Simulation summary

Compound & Symmetry & Functional & Hill-averaged shear modulus G$_H$ [GPa] & Young's modulus (Voigt–Reuss–Hill average) [GPa] & Single-crystal elastic constant C11 [GPa] & Single-crystal elastic constant C12 [GPa] & Single-crystal elastic constant C13 [GPa] & Single-crystal elastic constant C33 [GPa] \\
\hline
tetragonal AgCu & P4/mmm, tetragonal & EAM (force field) & 33.63 & 92.07 & 175.4 & 75.95 & 107.7 & 124.8 \\